Computed values

* LaY3O6 (space group R3, no. 146), -1% biaxial strain in the (0001) plane: HSE06@PBE calculated electronic band gap 6.03 eV
* AlB5N6 (space group Amm2, no. 38): PBE+D3(BJ) calculated electronic band gap 2.98 eV